Simulation summary

| formula | system | functional | remark | result |
|---|---|---|---|---|
| bimolecular oxidative-addition reaction between RhCl(CO)2(g) and CH3OH(g) producing RhH(CH3O)Cl(CO)2(g) | - | ωB97X-D3(BJ) | - | singlet TS entropy relative to isolated reactants (T = 298 K, p = 1 bar) -171.9 J/(mol K); zero-point energy of the singlet transition state relative to the separated reactants -5.7 kJ/mol |
| α-cristobalite SiO2(101) surface with 4.9 single silanol groups per nm² | C atom (in C7H12HfN; bonded to 3 H and N; C-N 1.45 Å) of the adsorbed product of the step O-Hf(C5H5)(NMe2)2* + H2 → O-HfH(C5H5)(NMe2)* + HNMe2 (earlier: HfCp(NMe2)3 binds at O-H and loses NMe2 as HNMe2), at a coverage of 0.61/nm² | PBEsol ΔSCF on r2SCAN+rVV10 geometries | its lab check passed, but had no case like this; the product may have lower forms | carbon 1s ionisation energy referred to the adsorbate-free surface's vacuum level after calibration against a single measured line 290.96 eV |